DFT results

Ru(0001) with 1 ML of H in fcc sites, In atom (in a molecule with no bond to the surface; bonded to 3 C) of intact adsorbed InMe3, coverage 0.99 × 10¹⁴ cm⁻² by r2SCAN+rVV10 → d(In–C) 2.18 Å, vertical distance above the highest heavy atom of the adsorbate-free surface 3.4 Å